Calculated properties

clausthalite (PbSe), bismuth-for-selenium substitution; r²SCAN+rVV10 with HSE06 band edges + a hydrogenic model with r²SCAN's band mass (remark: spin-orbit coupling matters here, and is left out; this method missed its lab check); transition level ε(0/−) measured from the VBM: 0.00 eV; transition level ε(0/−) measured down from the CBM: 0.72 eV
zinc-blende GaAs in F-43m, interstitial Ru, net spin 1 μB at charge +1 and 2 μB at charge 0; r2SCAN meta-GGA (remark: this method missed its lab check); transition level ε(+/0) measured from the VBM: 0.37 eV; transition level ε(+/0) measured down from the CBM: 0.59 eV
hafnon (HfSiO4), vanadium-for-silicon substitution; r²SCAN with HSE06 band edges (remark: less sure for a partly filled d or f shell; the host's gap may be too narrow; this method missed its lab check); transition level ε(+/0) measured from the VBM: 3.52 eV; transition level ε(+/0) measured down from the CBM: 3.72 eV; transition level ε(0/−) measured from the VBM: 4.39 eV; transition level ε(0/−) measured down from the CBM: 2.85 eV; transition level ε(−/2−) measured from the VBM: 6.54 eV; transition level ε(−/2−) measured down from the CBM: 0.70 eV
alpha-Al2O3 in R-3c, complex of a lanthanum-for-aluminum substitution and the oxygen vacancy, M_tot = 0 μ_B at q = 0, M_tot = 1 μ_B at q = -1; DD-r²SCAN; transition level ε(0/−) measured from the VBM: 8.05 eV; transition level ε(0/−) measured down from the CBM: 2.10 eV
Mg3CdTe4 in P-43m, Re on Cd's site, an ordered alloy; DD-RSH-CAM (remark: spin-orbit coupling matters here, and is left out; less sure for a partly filled d or f shell); transition level ε(2+/+) measured from the VBM: 0.41 eV; transition level ε(2+/+) measured down from the CBM: 2.94 eV; transition level ε(+/0) measured from the VBM: 0.96 eV; transition level ε(+/0) measured down from the CBM: 2.40 eV
rhombohedral LiNbO3 in R3c, nickel-for-niobium substitution; G0W0@r²SCAN + r²SCAN relaxation energies (remark: less sure for a partly filled d or f shell; the host's gap is unsure; not converged with the cell's size; not checked against measurements); transition level ε(2+/+) measured from the VBM: 1.27 eV; transition level ε(+/−) measured from the VBM: 1.52 eV
monoclinic HfO2 in P21/c, N on O's site next to N on O's site, in its lowest form at each charge; DD-r²SCAN (remark: the spin is unsure; its two charges lie on unlike sites or axes; not checked against measurements); transition level ε(3+/2+) measured from the VBM: 2.42 eV; shift per unit pressure of the (+3/+2) defect level measured from the valence band edge, E_T − E_V: 4 meV/GPa; d[E_C − ε(+3/+2)]/dP: 4 meV/GPa
alpha-As2Te3, cadmium-for-arsenic substitution, at the 4i position with 6 Te nearest neighbours at 2.87 Å on average; DD-RSH-CAM + a hydrogenic model with r²SCAN's band mass (remark: spin-orbit coupling matters here, and is left out; this method missed its lab check); transition level ε(0/−) measured from the VBM: 0.00 eV; transition level ε(0/−) measured down from the CBM: 0.60 eV
Si, complex of a substitutional bismuth dopant and the fluorine interstitial, M_tot = 0 μ_B at q = +2, M_tot = 1 μ_B at q = +1; r2SCAN meta-GGA (remark: one charge is never the lowest (negative U); the pair isn't bound at some charges; this method missed its lab check); transition level ε(2+/+) measured from the VBM: 0.47 eV; transition level ε(2+/+) measured down from the CBM: 0.30 eV
monoclinic Ga2O3, complex of an iron-for-gallium substitution and the hydrogen interstitial, ground-state configuration in each charge state; r2SCAN meta-GGA (remark: not checked against measurements); transition level ε(+/0) measured from the VBM: 2.54 eV; shift per unit pressure of the (+1/0) defect level measured from the valence band edge, E_T − E_V: 10 meV/GPa; d[E_C − ε(+1/0)]/dP: 35 meV/GPa
C in Fd-3m, substitutional platinum dopant, M_tot = 0 μ_B at q = +2, M_tot = 1 μ_B at q = +1; DD-r²SCAN; transition level ε(2+/+) measured from the VBM: 1.29 eV; transition level ε(2+/+) measured down from the CBM: 4.29 eV
4H-SiC in P63mc, As on Si's site next to P on C's site, on the hexagonal site of C and the quasi-cubic site of Si, net spin 1 μB at charge +1 and 0 μB at charge 0; HSE06 hybrid DFT (remark: one charge is never the lowest (negative U); the same atoms are lower as another defect); transition level ε(+/0) measured from the VBM: 2.47 eV; transition level ε(+/0) measured down from the CBM: 0.67 eV
cubic Sc2O3, aluminum-for-scandium substitution, Sc site, CN = 6 (O), d_avg = 2.12 Å, M = 1 μB (q = +1), 0 μB (q = 0), metastable at q = 0; HSE06 hybrid DFT; transition level ε(+/0) measured from the VBM: 0.73 eV; transition level ε(+/0) measured down from the CBM: 4.98 eV
Si adatom on freestanding monolayer 1T-HfS2; rev-vdW-DF2 (remark: a carrier spreads over the cell; such values missed their lab check); transition level ε(2+/+) measured from the VBM: 0.62 eV; transition level ε(2+/+) measured down from the CBM: 0.61 eV; (+2/+1) transition level referenced to vacuum: -5.90 eV; transition level ε(+/0) measured from the VBM: 0.97 eV; transition level ε(+/0) measured down from the CBM: 0.25 eV; (+1/0) transition level referenced to vacuum: -5.55 eV
GaP, platinum-for-gallium substitution, M_tot = 0 μ_B at q = -1, M_tot = 1 μ_B at q = -2; DD-r²SCAN (remark: the spin is unsure); transition level ε(−/2−) measured from the VBM: 1.48 eV; transition level ε(−/2−) measured down from the CBM: 0.87 eV
an adatom of I on free-standing monolayer 2H-MoTe2; rev-vdW-DF2 (remark: such values missed their lab check); transition level ε(+/0) measured from the VBM: -0.01 eV; transition level ε(+/0) measured down from the CBM: 1.12 eV; (+1/0) transition level referenced to vacuum: -5.09 eV; transition level ε(0/−) measured from the VBM: 0.51 eV; transition level ε(0/−) measured down from the CBM: 0.60 eV; (0/-1) transition level referenced to vacuum: -4.57 eV